Calculated properties

Au7Mn2 [P-31m] | HSE06 (remark: not the ground state) | density of states within about 0.2 eV of the Fermi energy: 0.270 states/eV per atom | electron spin polarization in an energy window around EF: -20.06 % | largest on-site spin moment: 4.509 Bohr magnetons
tetragonal Ba2GeO6Sn [P4/mmm] | LDA | density of states within about 0.2 eV of the Fermi energy: 0.141 states/eV per atom